Simulation summary

r²SCAN+rVV10 gives the reaction H2O → OH* + H* (dissociative adsorption) on bare Ge(100), with buckled dimers (p(2×2)) (1.28 nm² cell) (remark: this method missed its lab check on barriers) an activation energy from the adsorbed state of 0.76 eV, a ΔE$_{TS}$ with reactants at infinite separation as reference of 0.11 eV and an activation energy of the reverse reaction of 1.19 eV.